First-principles data

We ran r²SCAN on an Ru atom dissolved interstitially in amorphous TiSi2O6 (defect charge 0, energetically preferred site of each cell, arithmetic mean over cells) (remark: this method missed its lab check; a learned potential made the glass) and found that its nearest-neighbor distance of Ru is 2.02 Å.